First-principles data

* CaCdZn2O4 (Amm2), +3% isotropic strain within the (010) plane: r²SCAN theoretical electronic band gap 1.06 eV